DFT results

compound, symmetry, functional, remark, excess enthalpy over a mechanical mixture of C2/m Fe₂CoPt₂Ni₃ and C2/m Fe₂CoPt₂Mn₃ [meV atom⁻¹]
monoclinic Co1 Fe2 Mn2 Ni1 Pt2, C2/m, DFT (r2SCAN), doubtful: it includes the strain energy of another functional's geometry, -12.91